Calculated properties

With r2SCAN+U, we obtain for tetragonal TaMoO4 (P-421m, No. 113) a compression modulus of 228 GPa.